First-principles data

When Ba2TiSnO6 (P4/mmm) (on the lattice of Ba2ZrSnO6) is calculated with PBEsol, the elastic stiffness c33 is 211.9 GPa, the elastic stiffness c44 is 92.33 GPa, the Voigt-Reuss-Hill Poisson ratio ν_VRH is 0.204, the longitudinal acoustic velocity (polycrystalline average) is 5.985 km/s, the shear sound speed (polycrystalline) is 3.650 km/s and the ΘD (elastic) is 494.1 K. We ran r2SCAN on BaPbTeO6 (P312) and found that its elastic stiffness c33 is 92.27 GPa, its elastic stiffness c44 is 32.59 GPa, its Voigt-Reuss-Hill Poisson ratio ν_VRH is 0.320, its longitudinal acoustic velocity (polycrystalline average) is 4.567 km/s, its shear sound speed (polycrystalline) is 2.349 km/s and its ΘD (elastic) is 306.8 K. We ran r2SCAN on NbRu5CoAl5 (I-4m2) and found that its elastic stiffness c33 is 379.1 GPa, its elastic stiffness c44 is 118.0 GPa, its Voigt-Reuss-Hill Poisson ratio ν_VRH is 0.272, its longitudinal acoustic velocity (polycrystalline average) is 6.835 km/s, its shear sound speed (polycrystalline) is 3.828 km/s and its ΘD (elastic) is 533.8 K. When Pt2Tl3 (P-3m1) is calculated with HSE06, the elastic stiffness c33 is 179.8 GPa, the elastic stiffness c44 is 26.19 GPa, the Voigt-Reuss-Hill Poisson ratio ν_VRH is 0.410, the longitudinal acoustic velocity (polycrystalline average) is 2.717 km/s, the shear sound speed (polycrystalline) is 1.063 km/s and the ΘD (elastic) is 127.7 K. When TiZr3S6Se2 (R-3m) is calculated with r2SCAN, the elastic stiffness c33 is 101.7 GPa, the elastic stiffness c44 is 30.13 GPa, the Voigt-Reuss-Hill Poisson ratio ν_VRH is 0.234, the longitudinal acoustic velocity (polycrystalline average) is 4.646 km/s, the shear sound speed (polycrystalline) is 2.739 km/s and the ΘD (elastic) is 315.3 K. We ran PBEsol on Na2SnMoN4 (I-4) and found that its elastic stiffness c33 is 86.03 GPa, its elastic stiffness c44 is 45.15 GPa, its Voigt-Reuss-Hill Poisson ratio ν_VRH is 0.297, its longitudinal acoustic velocity (polycrystalline average) is 5.151 km/s, its shear sound speed (polycrystalline) is 2.767 km/s and its ΘD (elastic) is 369.4 K. When TaNiGa2 (P4/mmm) is calculated with r2SCAN, the elastic stiffness c33 is 270.6 GPa, the elastic stiffness c44 is 99.67 GPa, the Voigt-Reuss-Hill Poisson ratio ν_VRH is 0.297, the longitudinal acoustic velocity (polycrystalline average) is 5.056 km/s, the shear sound speed (polycrystalline) is 2.717 km/s and the ΘD (elastic) is 373.0 K. When Mg2Ir3Ga (R-3m) (on the lattice of Mg2Co3Ga) is calculated with HSE06, the elastic stiffness c33 is 265.4 GPa, the elastic stiffness c44 is 49.37 GPa, the Voigt-Reuss-Hill Poisson ratio ν_VRH is 0.422, the longitudinal acoustic velocity (polycrystalline average) is 4.748 km/s, the shear sound speed (polycrystalline) is 1.748 km/s and the ΘD (elastic) is 239.0 K. We ran PBEsol on Lu9Al3SO2 (P-3m1) and found that its elastic stiffness c33 is 134.0 GPa, its elastic stiffness c44 is 53.07 GPa, its Voigt-Reuss-Hill Poisson ratio ν_VRH is 0.290, its longitudinal acoustic velocity (polycrystalline average) is 3.983 km/s, its shear sound speed (polycrystalline) is 2.165 km/s and its ΘD (elastic) is 263.6 K. We ran r2SCAN on Sc3Au2In (P4/mmm) and found that its elastic stiffness c33 is 112.0 GPa, its elastic stiffness c44 is 53.08 GPa, its Voigt-Reuss-Hill Poisson ratio ν_VRH is 0.329, its longitudinal acoustic velocity (polycrystalline average) is 4.085 km/s, its shear sound speed (polycrystalline) is 2.061 km/s and its ΘD (elastic) is 251.5 K. We ran HSE06 on Zr3NbCN3 (P4/mmm) and found that its elastic stiffness c33 is 621.5 GPa, its elastic stiffness c44 is 136.2 GPa, its Voigt-Reuss-Hill Poisson ratio ν_VRH is 0.245, its longitudinal acoustic velocity (polycrystalline average) is 8.311 km/s, its shear sound speed (polycrystalline) is 4.829 km/s and its ΘD (elastic) is 702.5 K. We ran HSE06 on SrMnTeO6 (P312) and found that its elastic stiffness c33 is 128.2 GPa, its elastic stiffness c44 is 43.00 GPa, its largest on-site spin moment is 2.750 μ_B, its Voigt-Reuss-Hill Poisson ratio ν_VRH is 0.285, its longitudinal acoustic velocity (polycrystalline average) is 6.027 km/s and its shear sound speed (polycrystalline) is 3.304 km/s. We ran HSE06 on YSc2SnC (P4/mmm) and found that its elastic stiffness c33 is 217.5 GPa, its elastic stiffness c44 is 69.11 GPa, its Voigt-Reuss-Hill Poisson ratio ν_VRH is 0.181, its longitudinal acoustic velocity (polycrystalline average) is 6.391 km/s, its shear sound speed (polycrystalline) is 3.988 km/s and its ΘD (elastic) is 481.6 K. We ran PBEsol on ScCuTe2 (R-3m) and found that its elastic stiffness c33 is 109.8 GPa, its elastic stiffness c44 is 14.47 GPa and its Voigt-Reuss-Hill Poisson ratio ν_VRH is 0.356. When RaBi2O6 (P-31m) is calculated with HSE06, the elastic stiffness c33 is 84.88 GPa, the elastic stiffness c44 is 28.47 GPa, the Voigt-Reuss-Hill Poisson ratio ν_VRH is 0.317, the longitudinal acoustic velocity (polycrystalline average) is 3.964 km/s, the shear sound speed (polycrystalline) is 2.053 km/s and the ΘD (elastic) is 261.1 K. We ran LC-ωPBE on Ti2RuNiBi2 (I-42d) (on the lattice of Zr2RuNiBi2) and found that its elastic stiffness c33 is 190.9 GPa, its elastic stiffness c44 is 47.18 GPa, its Voigt-Reuss-Hill Poisson ratio ν_VRH is 0.293, its longitudinal acoustic velocity (polycrystalline average) is 4.305 km/s, its shear sound speed (polycrystalline) is 2.329 km/s and its ΘD (elastic) is 284.4 K.